Simulation summary

According to rev-vdW-DF2, the reaction C2H5* → CH3* + CH2* on Al/Ru-terminated RuAl(110) has a C-C distance in the transition state (breaking bond) of 2.05 Å, a magnitude of the transition state's imaginary frequency (rigid slab) of 556 cm-1, a net Bader charge on the adsorbate in the transition state of -0.61 e and a zero-point correction to the forward barrier of -0.07 eV.